Formula & System & Method & ¹⁴N isotropic hyperfine coupling constant [MHz] & ¹⁴N anisotropic hyperfine constant b (A∥ = a + 2b) [MHz] & CQ(¹⁴N) [MHz] & Integrated spin magnetization in the atom's Voronoi volume [electrons] & Integrated s spin density inside the atomic PAW sphere [electrons] & PAW-sphere p spin population of the atom [electrons] \\
\hline
Al1 N1 & Ca replacing Al, charge 0, spin 1/2, about Cs symmetry, nucleus: N with 4 Al at 1.86 to 1.90 Å, 2.78 Å from the atom with the most spin, mean of 2 alike & HSE06 & 3.71 & 3.29 & -0.08 & 0.057 & 0.002 & 0.043 \\